- Ca2Ni3O8 (space group No. 12), (110) surface plane, 10.0 Å film: r²SCAN surface energy σ 1.24 J/m2
- WVO4 (space group Pmn21), (100) surface, 4.2 Å film: PET-OMat-S (machine-learned potential) surface energy σ 1.72 J/m2